Simulation summary

Nb2S3Se, free-standing 2D crystal by DFT-LDA → density of states N(E) averaged over approximately E_F ± 0.2 eV 0.817 states/eV per atom
GeS, free-standing 2D crystal by GGA-PBE → cell length a 3.658 Å, cell length b 4.449 Å, mean NN distance 2.423 Å, out-of-plane distance between the outermost atoms 2.561 Å, smallest first-neighbour distance of sulfur 2.423 Å, largest S–ligand distance in the first coordination shell 2.470 Å